Computed values

Within TASK, interstitial O near the interface of SiO2 on Si0.75Ge0.25(110) strained to Si (3.3 Å into the amorphous SiO2 from interface 1, bonded to 2 Si at charge 0, bonded to 2 Si at charge -2) (remark: one site in one model; its rebonding leaves an atom further out short of a bond; the same calculation in HSE06 missed its lab check) is found to have a defect transition level (0/-1) above EV of Si₀.₇₅Ge₀.₂₅ of 0.23 eV.